Simulation summary

Q: What does r²SCAN give for Mg₄TiSiO₈ (space group No. 156)?
A: The directional harmonic mean hole mass ⟨1/m_h*⟩⁻¹ is 2.989 m_e.

Q: What does GGA-PBE give for GaAl2BN4 (space group P3m1)?
A: The directional harmonic mean hole mass ⟨1/m_h*⟩⁻¹ is 0.781 m_e.

Task: estimate the GGA-PBEsol result for Na₂TaNbO₆ (space group No. 146) (+1% uniaxial strain along [0001]) (remark: doubtful).
Answer: directional harmonic mean hole mass ⟨1/m_h*⟩⁻¹ 3.133 m_e

Q: What does r2SCAN+rVV10 give for HfCl₄ (hafnium tetrachloride) (space group No. 13) (remark: doubtful)?
A: The directional harmonic mean hole mass ⟨1/m_h*⟩⁻¹ is 1.774 m_e.

Task: estimate the rev-vdW-DF2 result for ordered WSe₁.₂₅Te₀.₇₅ (space group No. 8) (+2.4% biaxial strain in the (100) plane).
Answer: directional harmonic mean hole mass ⟨1/m_h*⟩⁻¹ 0.792 m_e

Q: What does TPSS give for ScBa₂TaO₆ (space group No. 38) (on the lattice of ScPb2TaO6) (remark: doubtful)?
A: The directional harmonic mean hole mass ⟨1/m_h*⟩⁻¹ is 1.633 m_e.

Q: What does GGA-PBEsol give for AlSc₃O₆ (space group No. 146) (remark: doubtful)?
A: The directional harmonic mean hole mass ⟨1/m_h*⟩⁻¹ is 1.427 m_e.

Q: What does GGA-PBE give for ordered WSe₀.₇₅Te₁.₂₅ (space group No. 156) (+0.8% biaxial strain in the (0001) plane)?
A: The directional harmonic mean hole mass ⟨1/m_h*⟩⁻¹ is 1.259 m_e.

In the lab, unstrained SiC (α, P63mc) shows a hole mass of 1 m_e (weighted average).
Task: estimate the GGA-PBEsol result for 21R-silicon carbide (+4.5% shear strain between [11-20] and [1-100]).
Answer: directional harmonic mean hole mass ⟨1/m_h*⟩⁻¹ 0.644 m_e, strain energy 12.40 meV atom⁻¹ and shear stress τ 8.523 GPa

Q: What does r²SCAN give for Sc₅AlN₆ (space group No. 146) (on the lattice of Ga5AlN6) (remark: doubtful)?
A: The directional harmonic mean hole mass ⟨1/m_h*⟩⁻¹ is 4.318 m_e.

Task: estimate the r²SCAN result for Ba₂NiWO₆ (barium nickel tungstate) (space group No. 225) (remark: doubtful).
Answer: directional harmonic mean hole mass ⟨1/m_h*⟩⁻¹ 0.728 m_e

Task: estimate the GGA-PBEsol result for Cd2SSe (space group P3m1) (+0.5% biaxial strain in the (0001) plane).
Answer: directional harmonic mean hole mass ⟨1/m_h*⟩⁻¹ 0.216 m_e, strain energy 0.354 meV atom⁻¹ and ⟨σ_∥⟩ (tension positive) 0.431 GPa